Calculated properties

Within optB88-vdW//rev-vdW-DF2, the reaction cyclo[CCCCHCHCH]* → CCHCHCHCC* on Si/Ti-terminated C54-TiSi2(131) (axes a < b < c) (remark: the same calculation in rev-vdW-DF2 missed its lab check) is found to have an energy barrier for the surface reaction from the adsorbed initial state of 1.26 eV. Within RPBE//rev-vdW-DF2, *CCH₂CHCCCHCHC → *CCHCHCCCHCHC + *H over Ir(100) is found to have an energy barrier for the surface reaction from the adsorbed initial state of 0.89 eV.